According to r2SCAN+rVV10, LiPaSe3 (C2/c) has an energy above the ground-state hull of 33 meV atom⁻¹, a cohesion energy of 4.79 eV/atom, a volumetric mass density of 5.79 g/cm³ and a formation energy with SOC of -1.485 eV/atom.

At the r²SCAN level, Ca2Sc3Pt4 (P2_1/c) shows a nearest-neighbour Sc–Pt distance of 2.70 Å and a nearest-neighbour Ca–Pt distance of 2.96 Å.

At the r2SCAN+rVV10 level, Tl3AgU2S6 (C2/m) shows a U-projected spin moment magnitude from a calculation with spin-orbit coupling of 1.76 Bohr magnetons.

At the r2SCAN+U level, SrCu2(TeO3)2Cl2 (P2_1) shows a nearest-neighbour Te–O distance of 1.88 Å, a nearest-neighbour Cu–O distance of 1.93 Å, a nearest-neighbour Cu–Cl distance of 2.32 Å and a nearest-neighbour Sr–O distance of 2.46 Å.

At the r2SCAN+U level, Ra2PuSnO6 (Fm-3m) shows a magnetic moment on the plutonium atom of 3.55 Bohr magnetons.

According to r²SCAN, Eu2Au3In4 (P-62m) has a nearest-neighbour Au–In distance of 2.68 Å and a nearest-neighbour Eu–Au distance of 3.07 Å.

According to r²SCAN, Ni10Ga6B (P-31m) has a mean atomic volume of 11.5 Å³ per atom.

According to r²SCAN, YNi6Pt6 (Immm) has a mean atoms-in-molecules (AIM) basin volume for Y of 13.2 Å³, a mean atoms-in-molecules (AIM) basin volume for Ni of 10.4 Å³ and a mean atoms-in-molecules (AIM) basin volume for Pt of 18.0 Å³.